Computed values

P63/mmc MoSe2(0001) on P63/mmc MoS2(0001)
functional: r2SCAN+rVV10 with HSE06 band edges
valence offset (film less substrate): 0.48 eV
conduction offset (film less substrate): 0.43 eV